Relaxed structures from a DFT study of these cases:
- bulk polar (Pca21) Hf0.5Zr0.5O2; ordered alloy, stress-free
- bulk hcp Ru; stress-free
- a shorted capacitor of polar (Pca21) Hf0.5Zr0.5O2 (111) between Ru(0001) electrodes; 6 cation planes thick, ordered alloy, hcp Ru strained to fit the film, abrupt single-domain model

They can include metastable forms, forms that only their symmetry keeps from distorting, and reference structures, such as a clean host or a free molecule. Many lattices were held, and may come from another functional. Learned potentials proposed many of the starting structures, and made any amorphous part.

A periodic stack of film and electrode (10 Hf, 46 O, 42 Ru, 4 Sc and 10 Zr atoms), relaxed in r2SCAN+rVV10 with its third lattice vector free:
112
Lattice="-3.4862 6.227 0 -7.2698 0 0 0.3394 -0.2001 30.5977" pbc="T T T"
Hf -8.951 3.236 0.148
O -3.518 2.009 0.478
O -9.038 5.395 0.913
O -6.938 2.952 0.951
O -0.648 0.409 1.696
O -4.594 3.777 1.912
O -3.328 0.01 2.058
O -1.865 3.215 2.249
Hf -3.56 2.056 2.736
O -5.478 1.182 2.762
Zr -7.287 2.108 2.876
Zr -8.677 5.289 2.983
Hf -5.171 5.358 3.069
O -6.942 4.123 3.49
O -1.765 1.222 3.795
O -3.227 5.12 3.868
O -4.108 2.548 4.622
O -8.078 5.859 4.946
O -6.836 2.131 5.056
O -5.356 5.339 5.201
O -8.97 3.31 5.668
Hf -7.021 4.156 5.722
Zr -3.511 4.227 5.829
Zr -1.412 1.178 5.903
Hf -5.169 1.264 6.014
O -6.949 0.013 6.433
O -3.223 1.029 6.82
O -5.231 3.344 6.752
O -7.585 4.647 7.596
O -8.097 1.745 7.883
O -3.047 4.248 8.005
O -5.357 1.233 8.14
O -5.186 5.422 8.62
Hf -7.027 0.053 8.664
Zr -3.502 0.129 8.768
Zr -4.898 3.302 8.877
Hf -8.654 3.373 8.964
O -3.174 2.135 9.403
O -8.716 5.472 9.689
O -6.711 3.117 9.765
O -0.318 0.536 10.542
O -4.314 3.856 10.861
O -3.048 0.144 10.952
O -8.85 3.346 11.094
Hf -3.245 2.172 11.644
O -5.169 1.326 11.653
Zr -7.026 2.209 11.724
Zr -8.358 5.414 11.774
Hf -4.891 5.474 11.965
O -6.673 4.234 12.3
O -1.495 1.338 12.659
O -2.903 5.29 12.675
O -3.725 2.669 13.595
O -7.839 5.904 13.801
O -6.621 2.235 13.85
O -5.025 5.342 14.065
Sc -6.793 4.305 14.458
Sc -3.129 4.422 14.512
Sc -4.967 1.358 14.571
Sc -1.038 1.293 14.666
O -8.648 3.398 15.013
O -6.696 0.184 15.48
Ru -8.591 3.366 17.138
Ru -6.507 1.525 17.228
Ru -3.978 2.451 17.222
Ru -5.924 4.261 17.238
Ru -2.003 0.668 17.285
Ru -3.38 5.222 17.258
Ru -7.921 6.063 17.274
Ru -2.866 3.648 19.24
Ru -6.06 0.093 19.311
Ru -3.462 0.987 19.304
Ru -8.101 1.886 19.258
Ru -5.488 2.769 19.279
Ru -7.521 4.519 19.262
Ru -4.92 5.413 19.304
Ru -1.884 0.698 21.386
Ru -6.558 1.584 21.375
Ru -3.919 2.487 21.379
Ru -8.588 3.362 21.374
Ru -5.98 4.247 21.389
Ru -3.339 5.128 21.37
Ru -8.007 6.011 21.39
Ru -6.083 0.077 23.52
Ru -3.434 0.978 23.5
Ru -8.112 1.869 23.52
Ru -5.485 2.753 23.502
Ru -2.863 3.657 23.528
Ru -7.527 4.52 23.527
Ru -4.887 5.424 23.534
Ru -6.555 1.582 25.603
Ru -3.929 2.468 25.595
Ru -5.942 4.235 25.625
Ru -7.982 6.034 25.597
Ru -1.902 0.678 25.654
Ru -8.608 3.336 25.655
Ru -3.348 5.139 25.684
Ru -5.967 0.18 27.647
Ru -3.44 0.954 27.622
Ru -5.451 2.753 27.595
Ru -7.492 4.506 27.602
Ru -0.824 1.804 27.665
Ru -2.913 3.639 27.715
Ru -4.969 5.39 27.746
O -7.478 4.259 29.568
O -0.739 1.43 29.712
O -5.306 0.874 29.766
O -2.95 3.993 29.821
O -5.125 5.147 30.115
Hf -3.196 5.995 30.445
Zr -4.856 2.988 30.484
Zr -7.006 6.012 30.522

A periodic stack of film and electrode (10 Hf, 46 O, 42 Ru, 4 Sc and 10 Zr atoms), relaxed in r2SCAN+rVV10 with its third lattice vector free:
112
Lattice="-3.4862 6.227 0 -7.2698 0 0 2.8907 1.7123 30.6197" pbc="T T T"
Sc -6.836 0.267 0.02
Sc -3.623 0.2 0.106
Sc -5.133 3.209 0.065
Sc -8.879 3.373 0.196
O -3.172 2.156 0.509
O -7.051 2.527 0.671
O -8.762 5.325 0.782
O -0.578 0.279 1.702
O -4.631 3.702 1.969
O -6.727 6.304 2.171
O -1.753 3.292 2.316
O -5.413 1.182 2.655
Hf -3.442 2.1 2.731
Zr -7.246 2.082 2.815
Zr -8.577 5.303 2.95
Hf -5.084 5.35 3.079
O -6.862 4.104 3.448
O -1.636 1.236 3.801
O -3.137 5.098 3.877
O -4.013 2.518 4.628
O -8.006 5.837 4.933
O -6.735 2.118 5.036
O -5.278 5.336 5.205
O -1.609 3.291 5.69
Hf -6.937 4.135 5.69
Zr -3.417 4.216 5.808
Zr -1.316 1.171 5.901
Hf -5.078 1.25 6.002
O -3.076 6.231 6.438
O -5.143 3.334 6.74
O -3.133 1.015 6.819
O -7.49 4.634 7.588
O -0.719 1.742 7.889
O -2.953 4.237 7.995
O -5.266 1.221 8.139
O -5.092 5.422 8.592
Hf -3.15 6.262 8.651
Zr -4.805 3.296 8.843
Zr -6.904 6.333 8.757
Hf -1.287 3.374 8.948
O -3.074 2.122 9.385
O -8.634 5.457 9.702
O -6.61 3.137 9.782
O -3.733 6.767 10.541
O -4.177 3.906 10.788
O -6.435 6.326 10.939
O -1.469 3.351 11.097
O -5.091 1.301 11.548
Hf -3.15 2.157 11.568
Zr -6.917 2.208 11.695
Zr -8.273 5.401 11.806
Hf -4.758 5.478 11.932
O -6.509 4.228 12.374
O -1.411 1.353 12.656
O -2.811 5.34 12.757
O -3.827 2.806 13.348
O -7.572 6.031 13.75
O -6.497 2.195 13.857
O -4.933 5.509 14.128
O -1.264 3.531 14.413
Hf -6.632 4.271 14.54
Zr -0.974 1.309 14.745
Zr -3.141 4.282 14.68
Hf -4.792 1.378 14.764
O -2.651 6.367 15.346
O -2.873 1.678 15.445
O -4.95 3.395 15.488
Ru -2.059 6.631 17.407
Ru -3.047 1.373 17.47
Ru -0.513 2.31 17.516
Ru -5.167 3.209 17.51
Ru -7.222 4.913 17.495
Ru -4.581 5.814 17.538
Ru -2.492 4.054 17.566
Ru -4.688 1.646 19.489
Ru -6.138 6.095 19.543
Ru -3.507 7.008 19.537
Ru -2.052 2.536 19.564
Ru -6.724 3.456 19.567
Ru -4.084 4.322 19.56
Ru -1.467 5.224 19.563
Ru -3.145 1.362 21.633
Ru -5.156 3.132 21.65
Ru -4.58 5.816 21.645
Ru -1.955 6.714 21.635
Ru -0.507 2.256 21.653
Ru -2.543 4.033 21.659
Ru -7.194 4.935 21.663
Ru -4.679 1.645 23.786
Ru -2.054 2.542 23.786
Ru 0.544 3.41 23.781
Ru -4.096 4.323 23.777
Ru -1.491 5.205 23.788
Ru -6.117 6.105 23.785
Ru -3.525 6.992 23.783
Ru -0.518 2.23 25.924
Ru -5.163 3.136 25.899
Ru -2.557 4.024 25.895
Ru 0.097 4.894 25.866
Ru -4.575 5.813 25.932
Ru -1.987 6.699 25.863
Ru -6.603 7.595 25.877
Ru 2.568 1.603 27.894
Ru -2.107 2.6 27.94
Ru 0.632 3.415 27.926
Ru -4.182 4.289 27.923
Ru -1.382 5.253 27.856
Ru -6.198 6.058 27.932
Ru -3.472 6.93 27.991
O -0.443 6.296 29.567
O -2.322 2.946 29.937
O -3.172 6.621 30.029
